r2SCAN + Landauer transport run on Mg at the Σ5 [001] symmetric tilt grain boundary with (210) boundary plane in fcc Al, on Al sites, solute coverage 1.12 atoms/nm² (remark: this method missed its lab check on pure metals' clean boundaries; may not be converged) finished: change in specific resistance relative to the clean grain boundary = 0.044 fΩ m², AR = 0.481 fΩ m², mean electron reflection probability = 40.4 %, area-normalised Landauer conductance, G/A = 0.8412 ×10¹⁵ S/m²
PBEsol with spin–orbit coupling + Landauer transport run on N at the Σ9 (114)[1-10] symmetric tilt grain boundary in bcc W, interstitial occupancy, solute areal density of 1.17×10¹⁴ cm⁻² (remark: the same calculation in r2SCAN missed its lab check on pure metals' clean boundaries; may not be converged) finished: change in specific resistance relative to the clean grain boundary = -0.030 fΩ m², AR = 1.56 fΩ m², mean electron reflection probability = 55.8 %, area-normalised Landauer conductance, G/A = 0.3568 ×10¹⁵ S/m²
r2SCAN + Landauer transport run on Ti solute at the fcc Rh Σ7 (321)[-111] STGB, on Rh sites, solute coverage 3.7 atoms/nm² (remark: this method missed its lab check on pure metals' clean boundaries; the solute hardly binds there; the solute's site lies off the boundary plane; may not be converged) finished: change in specific resistance relative to the clean grain boundary = 0.127 fΩ m², AR = 0.630 fΩ m², mean electron reflection probability = 59.3 %, area-normalised Landauer conductance, G/A = 0.9411 ×10¹⁵ S/m²
r2SCAN + Landauer transport run on interstitial F at the Σ5 (310)[001] symmetric tilt grain boundary in θ-CuAl2, 1.1 solute atoms/nm² (remark: this method missed its lab check on pure metals' clean boundaries; may include another fault beside the boundary; may not be converged) finished: change in specific resistance relative to the clean grain boundary = 0.122 fΩ m², AR = 0.625 fΩ m², mean electron reflection probability = 36.6 %, area-normalised Landauer conductance, G/A = 0.5867 ×10¹⁵ S/m²
PBEsol + Landauer transport run on Ag at the Σ5 (001) twist grain boundary in bcc Mo, substituting for Mo, 2.01 solute atoms per nm² (remark: the same calculation in r2SCAN missed its lab check on pure metals' clean boundaries; may not be converged) finished: change in specific resistance relative to the clean grain boundary = 0.14 fΩ m², AR = 1.21 fΩ m², mean electron reflection probability = 60.6 %, area-normalised Landauer conductance, G/A = 0.5018 ×10¹⁵ S/m²
LAK + Landauer transport run on fcc Cu with Cl at its Σ27 (115)[1-10] symmetric tilt grain boundary, on Cu sites, solute coverage 3.01 atoms/nm² (remark: the same calculation in r2SCAN missed its lab check on pure metals' clean boundaries; may depend on the cell's size; the solute changed the boundary's structure; may not be converged) finished: change in specific resistance relative to the clean grain boundary = 0.308 fΩ m², AR = 0.432 fΩ m², mean electron reflection probability = 32.8 %, area-normalised Landauer conductance, G/A = 0.7577 ×10¹⁵ S/m²
PBEsol with spin–orbit coupling + Landauer transport run on F at the Σ3(111)[1-10] coherent twin boundary in fcc Ir, on Ir sites, solute coverage 1.3 atoms/nm² (remark: the same calculation in r2SCAN missed its lab check on pure metals' clean boundaries; may not be converged) finished: change in specific resistance relative to the clean grain boundary = 0.131 fΩ m², AR = 0.269 fΩ m², mean electron reflection probability = 32.8 %, area-normalised Landauer conductance, G/A = 1.219 ×10¹⁵ S/m²
LAK + Landauer transport run on substitutional Al (Si site) at the (101) twin boundary of NiSi in the MnP structure, 1.98 solute atoms/nm² (remark: the same calculation in r2SCAN missed its lab check on pure metals' clean boundaries; a lower structure may exist; may not be converged) finished: change in specific resistance relative to the clean grain boundary = 0.38 fΩ m², AR = 2.14 fΩ m², mean electron reflection probability = 56.9 %, area-normalised Landauer conductance, G/A = 0.2665 ×10¹⁵ S/m²